First-principles data

AgAlTeSe in I212121, orthorhombic, wavelength: 589 | HSE06 with independent particles, at long wavelengths | long-wave refractive index by independent particles on HSE06's bands 2.51 | long-wave birefringence by independent particles on HSE06's bands 0.038
chalcopyrite zinc silicon arsenide, wavelength: 445 | HSE06 with independent particles, at long wavelengths | long-wave refractive index by independent particles on HSE06's bands 3.09 | long-wave birefringence by independent particles on HSE06's bands 0.018; vs expt.: refractive index = 3.19 (chalcopyrite, at 10600 nm)